Computed values

BaPtAu11 [C2/m] was studied in r2SCAN meta-GGA, where its mean atomic volume equals 20 Å3/atom. Hf2Pt2InSb [I-42d] was studied in r2SCAN meta-GGA, where its mean atomic volume equals 21 Å3/atom. Within r2SCAN meta-GGA, Cu2Ti3P6TeO24 [R3] is found to have a mean atomic volume of 13 Å3/atom. Ta3Ir5 [Cmmm] was studied in r2SCAN meta-GGA, where its mean atomic volume equals 15 Å3/atom.